Calculated properties

At the r2SCAN with HSE06 band edges level, F_O in monoclinic Ca2Ge3O8 (C2/m) (site 4i at 0.39 0 0.54, in the growth that favours it most) shows a formation energy with the Fermi level at midgap of 0.25 eV. At the r2SCAN+rVV10 with HSE06 band edges level, P on As's site in MgSnAsP (I212121) (in the growth that favours it most) shows a formation energy with the Fermi level at midgap of 0.05 eV. At the r2SCAN with HSE06 band edges level, interstitial Pt in Li2Pt(IO3)6 (P3) (in equilibrium with the phases into which the crystal would decompose) (remark: further charges may be stable) shows a formation energy with the Fermi level at midgap of 3.73 eV. According to r2SCAN+rVV10 with HSE06 band edges, C_Sb in tetragonal GaAlSb2 (I-42d) (in the growth that favours it most) has a formation energy with the Fermi level at midgap of 1.80 eV. At the r2SCAN with HSE06 band edges level, N_O in triclinic BaAl2(P2O7)2 (P-1) (site 2i at 0.32 0.37 0.24, in the growth that favours it most) shows a formation energy with the Fermi level at midgap of 2.09 eV. According to r2SCAN+rVV10 with HSE06 band edges, F_Se in rhombohedral CdGaSbSe (R3m) (in the growth that favours it most) has a formation energy with the Fermi level at midgap of 1.29 eV. According to r2SCAN with HSE06 band edges, C_Sn in HfNiSn half-Heusler (in the growth that favours it most) has a formation energy with the Fermi level at midgap of 5.16 eV. According to r2SCAN with HSE06 band edges, Sb vacancy in IrSbTe (P213) (in the growth that favours it most) (remark: further charges may be stable) has a formation energy with the Fermi level at midgap of 3.29 eV. At the r2SCAN with HSE06 band edges level, interstitial N in diamond cubic Si (Fd-3m) (in the growth that favours it most) shows a formation energy with the Fermi level at midgap of 3.30 eV. At the r2SCAN with HSE06 band edges level, V_Ta in cubic Ba2YTaO6 (Fm-3m) (in the growth that favours it most) (remark: The perfect crystal gains by a distortion that a defect or a carrier set off in another calculation, so it is probably unstable at 0 K, and these numbers are for the undistorted form) shows a formation energy with the Fermi level at midgap of 3.94 eV. According to r2SCAN with HSE06 band edges, N_S in wurtz-kesterite Cu2ZnSiS4 (site 2a at 0.16 0.17 0.5, in the growth that favours it most) (remark: further charges may be stable) has a formation energy with the Fermi level at midgap of 1.68 eV. At the r2SCAN+rVV10 with HSE06 band edges level, Sn_Sb in hexagonal Ge3Sb2O9 (P63/m) (in the growth that favours it most) shows a formation energy with the Fermi level at midgap of 1.48 eV. According to r2SCAN+rVV10 with HSE06 band edges, V_Cs in double perovskite Cs2NaErCl6 (in the growth that favours it most) (remark: further charges may be stable) has a formation energy with the Fermi level at midgap of -0.12 eV. At the r2SCAN with HSE06 band edges level, H_i in cubic K2AgSb3O9 (Pn-3) (in the growth that favours it most) shows a formation energy with the Fermi level at midgap of 0.44 eV. At the r2SCAN+rVV10 with HSE06 band edges level, S on P's site in HgIn4P4S (R3m) (site 3a at 0 0 0.05, in the growth that favours it most) shows a formation energy with the Fermi level at midgap of -0.08 eV. According to r2SCAN with HSE06 band edges, interstitial H in Sn5W8O22 (P63/m) (in the growth that favours it most) (remark: further charges may be stable) has a formation energy with the Fermi level at midgap of 0.49 eV.